Simulation summary

GGA-PBE run on TiHf₃Se₈, 2D form finished: ionisation energy = 5.47 eV
GFN1-xTB (tight binding) run on Nb2S3Se, sheet finished: N(E) within ~0.2 eV of E_F = 1.470 states/eV per atom, average in-plane Young's modulus Y_2D = 43.99 N/m